Computed values

DFT-PBEsol gives RuWO$_{5}$ (space group Amm2, orthorhombic) (+0.75% biaxial strain in the (010) plane) a density of states within about 0.2 eV of the Fermi energy of 0.263 states/eV per atom, a strain energy of 2.158 meV atom⁻¹ and a ⟨σ$_{∥}$⟩ (tension positive) of 3.892 GPa. r2SCAN+rVV10 predicts that InGa$_{2}$PBi$_{2}$ (space group I$\bar{4}$m2, tetragonal) (+1.5% biaxial strain in the (001) plane) has a density of states within about 0.2 eV of the Fermi energy of 0.085 states/eV per atom. RPBE gives TaNb$_{3}$AsP$_{3}$ (space group Pmm2, orthorhombic) (-0.75% uniaxial strain along [100]) (remark: doubtful) a density of states within about 0.2 eV of the Fermi energy of 0.119 states/eV per atom. GLLB-SC gives Ge$_{4}$SSe$_{3}$ (space group Pm, monoclinic) (at 2 GPa) a calculated min. direct gap of 1.414 eV. MACE-MPA-0 (machine-learned potential) gives GeMoCSn (space group R3m, rhombohedral) (remark: doubtful: it includes the strain energy of another functional's geometry) a formation enthalpy of 0.4 eV atom⁻¹. DFT-PBE predicts that MnPtCo$_{2}$ (space group Cmm2, orthorhombic) (on the lattice of MnFeCo2) has a mean nearest-neighbour (NN) spacing of 2.381 Å and an average distance from the Pt site to its 8 nearest neighbors of 2.503 Å. DFT-PBE gives Al$_{4}$AsN$_{3}$ (space group P$\bar{4}$3m, cubic) a formation enthalpy of -0.8 eV atom⁻¹. MACE-MPA-0 (machine-learned potential) gives LaLu2AlO6 (space group Pmn21) (remark: without LO-TO splitting) a maximum zone-center phonon frequency (no LO-TO splitting) of 641 cm-1.